{"formula": "face-centered cubic aluminum", "xc": "PBEsol", "ρ [g cm⁻³]": 2.762, "average nearest-neighbor distance [Å]": 2.842, "lattice parameter along the a axis [Å]": 4.019, "average Al-site bond length (12 nearest neighbors) [Å]": 2.842, "experiment": "density = 2.7 g/cm³ (cast), a = 4.05 Å (fcc, 298 K, X-ray diffraction)"}
{"formula": "BaPd2", "sg": "Fd-3m", "case": "on the lattice of CaPd2", "xc": "PBE", "lowest zone-center optical phonon frequency (negative if imaginary) [1/cm]": 91.37}
{"formula": "ordered Ga2.5Al0.5N2P", "sg": "Cm", "xc": "PET-OMat-S (machine-learned potential)", "ΔEf [eV/atom]": -0.41}
{"formula": "NbWTe4", "sg": "P-3m1", "xc": "SCAN", "remark": "doubtful: it includes the strain energy of another functional's geometry", "ΔEf [eV/atom]": -0.22}
{"formula": "ordered WSe1.5Te0.5", "sg": "Imm2", "case": "(010) plane strained biaxially by -1.2%", "xc": "PBE+D3(BJ)", "maximum first-shell bond length around selenium [Å]": 2.541, "out-of-plane strain ε⊥ for the (010) orientation [%]": 0.500}
{"formula": "CoPdSi2", "sg": "Pmc2_1", "case": "lattice fixed to that of PtPdSi2", "xc": "LDA", "density of states within about 0.2 eV of the Fermi energy [states/eV per atom]": 0.351}
{"formula": "tantalum dioxyfluoride", "sg": "P4/mmm", "xc": "HSE06@PBE", "computed VBM–CBM gap [eV]": 3.40, "experiment": "TaO2F (Pm-3m): optical gap = 4.1 eV (powder, diffuse reflectance)"}
{"formula": "SnCl4", "sg": "P2/c", "xc": "PBE", "remark": "doubtful", "mh* (harmonic average over directions) [m_0]": 1.918}
{"formula": "LaPb2TaO6", "sg": "C2/m", "xc": "PET-OMat-S (machine-learned potential)", "volume [Å^3/atom]": 15.8}
{"formula": "ordered In0.5Al0.5Sb", "sg": "R3m", "case": "uniaxial strain ε = -2% along [0001]", "xc": "PBE", "total energy per atom referenced to zero strain [meV per atom]": 3.128, "stress along the uniaxial loading direction (positive for tension) [GPa]": -1.491}
{"formula": "Mg6CuSn", "sg": "Amm2", "xc": "PBE", "lattice parameter along the a axis [Å]": 4.960, "cell length b [Å]": 6.173, "length of lattice vector c [Å]": 11.13, "ρ [g cm⁻³]": 3.198, "average nearest-neighbor distance [Å]": 2.929, "smallest first-neighbour distance of copper [Å]": 2.787}
{"formula": "Zr2TiMoSi8", "sg": "P2", "xc": "PBE", "density of states within about 0.4 eV of the Fermi energy [states/eV per atom]": 0.332}